Q: What does PBE+D3(BJ) give for ordered W0.5Mo0.5STe (Pm, No. 6) (+0.8% uniaxial strain parallel to [010])?
A: The a-axis lattice constant is 5.997 angstrom, the length of lattice vector b is 3.302 angstrom, the c is 12.99 angstrom, the ρ is 7.737 g/cm³, the mean nearest-neighbor separation is 2.520 angstrom and the shortest W nearest-neighbour distance is 2.387 angstrom.